Simulation summary

A surface Ti atom (bonded to 7 Si, and to O of the adsorbate; level with the adsorbate-free surface's top heavy atom) beside intact adsorbed acetone on bare, unpassivated (001) surface of the C54 polymorph of TiSi₂ (θ = 0.64 nm⁻²) was studied in r²SCAN ΔSCF on r²SCAN+rVV10 geometries (remark: its lab check passed, but had no case like this; the thin slab distorts; the surface is metastable, as it has a lower form), where its core-level Ti 2p3/2 binding-energy shift (relative to the substrate's own line) equals 0.58 eV, its initial-state part of the Ti 2p3/2 shift (relative to the substrate's own line) equals 0.91 eV and its final-state (screening) part of the Ti 2p3/2 shift (relative to the substrate's own line) equals -0.33 eV. Within PBEsol ΔSCF on r²SCAN+rVV10 geometries, a surface Ti atom (bonded to 3 O, and to 2 F of the adsorbate; 1.0 Å above the adsorbate-free surface's top heavy atom) beside reacted SF6 (split into F4S (with no bond to the surface) and 2 × F (on Ti)) on (111) surface of TiN with a full oxygen overlayer where the next nitrogen layer would lie and hydrogen on every third oxygen atom (θ = 1.08 nm⁻²) (remark: its lab check passed, but had no case like this; an idealized termination; other products may be lower) is found to have a core-level Ti 2p3/2 binding-energy shift (relative to the substrate's own line) of 1.56 eV.